Simulation summary

Na6H2Cl3F (Cm) by DFT (r2SCAN) → theoretical E_gap 4.3 eV
tungsten titanium oxide WTiO₄ (I4₁md), (110)-oriented surface, film 7.1 angstroms in thickness by DFT (r2SCAN) → average nearest-neighbor distance ⟨d_NN⟩ 1.863 Å, height difference between the highest and lowest nuclei in the film 6.853 Å, smallest interatomic separation 1.801 Å
PtTe (R-3m), Re substituting for Pt, 1 in 14 by DFT (LDA) → density of states within about 0.4 eV of the Fermi energy 0.487 states/eV per atom
cobalt aluminum silicide Co₂AlSi₂ (P3̄m1), scandium replacing aluminum, 1 in every 9 substituted by PET-OMat-S (machine-learned potential) → energy of substitution 0.4 eV
LaYAgZn (P4mm), Sr substituting for Y, 1 in 8 by r2SCAN+SOC (remark: doubtful: it includes the strain energy of another functional's geometry) → energy of substitution 0.6 eV
SrMgAg5 (I-4m2), (100) surface, 7.2 Å film by hybrid DFT (HSE06) → theoretical E_gap 0.0 eV
As1 Bi2 Sb3 Y6 (C2) by DFT (r2SCAN) → V/N 30 Å^3/atom
MgPb3SnS5 (R3m), (11-20) surface, 4.0 Å film by BLYP → ionization potential (IP) 4.5 eV
Sc-Ta compound Sc₈Ta (I4/mmm), neutral scandium self-interstitial, tantalum-rich, 27 atoms/cell by DFT-PBEsol → E_f 2.5 eV
(110) ordered Mg₀.₈Zn₀.₂Rh surface (P4/mmm), film 6.5 angstroms in thickness by rev-vdW-DF2 (remark: doubtful) → density of states within about 0.2 eV of the Fermi energy 1.058 states/eV per atom
quadruple perovskite CaCu3Mn4O12 (Im-3) by DFT (r2SCAN) → highest spin moment of any atom 2.709 μ_B
Co-Ni-Cu compound CoNi₄Cu₃ (P3m1), silver replacing copper (next to 3 Co and 9 Cu), dopant: Ag, 16.7% by DFT-PBEsol → density of states within about 0.4 eV of the Fermi energy 1.132 states/eV per atom, spin polarization near the Fermi level -58.20 %, net spin magnetization integrated over the cell 7.699 μ_B, highest spin moment of any atom 1.736 μ_B
Cu2ZnSiS3Se (Ama2) by hybrid DFT (HSE06) → theoretical E_gap 2.1 eV
Ba-Mn-Sn compound BaMn₂Sn₂ (I4/mmm) by DFT (LDA) → density of states within about 0.4 eV of the Fermi energy 0.611 states/eV per atom, highest spin moment of any atom 3.272 μ_B
ordered Ta₀.₂₅Nb₀.₇₅Mo (Pmmm) by SG4 → density of states within about 0.4 eV of the Fermi energy 0.730 states/eV per atom
CaAg2Ga (R-3m), (10-10) surface, 7.8 Å film by DFT (LDA) → density of states within about 0.2 eV of the Fermi energy 0.567 states/eV per atom
hafnium molybdenum silicide Hf₂MoSi₂ (P4/mbm), (100)-oriented surface, film 6.6 angstroms in thickness by DFT-PBEsol → vacuum work function 4.2 eV
calcium niobium oxide Ca₂Nb₂O₇ (Fd3̄m), chromium replacing niobium, 1 in every 8 substituted by DFT (r2SCAN) → lattice constant a 10.37 Å, mean dopant-site bond length (CN = 6) 1.879 Å, volume change per atom -1.835 %
titanium platinum germanide Ti₂Pt₉Ge (P4/mmm), neutral vacant platinum site (site 3 of 4), 24-atom host supercell, chemical potentials taken from the elemental phases by rev-vdW-DF2 (remark: doubtful: it includes the strain energy of another functional's geometry) → E_f 1.9 eV
stannite Cu₂CdSiTe₄ (I4̄2m), palladium replacing cadmium, 1 in every 4 substituted by PBEsol+DMFT → maximum long-time d-shell magnetic moment in the paramagnetic phase 0.046 μ_B, largest instantaneous d-shell magnetic moment 0.487 μ_B
Sr-Pd-Ag-Bi compound Sr₂Pd₃AgBi₄ (P4̄m2), neutral vacant strontium site, supercell size: 30 atoms by HSEsol → density of states within about 0.4 eV of the Fermi energy 0.409 states/eV per atom
Pt-Ag-Cu-Al compound PtAgCuAl₃ (Pmm2), zinc replacing copper, 1 in every 4 substituted by v2-sregTM → density of states within about 0.4 eV of the Fermi energy 0.396 states/eV per atom
Zr2TaGe2 (P4/mbm), neutral Ta vacancy, 40-atom cell, from the pure elements by r2SCAN+D3(BJ) → E_f 2.6 eV
hafnium zirconium niobium nitride Hf₂ZrNbN₃ (R3m) by DFT (r2SCAN) → density of states within about 0.2 eV of the Fermi energy 0.447 states/eV per atom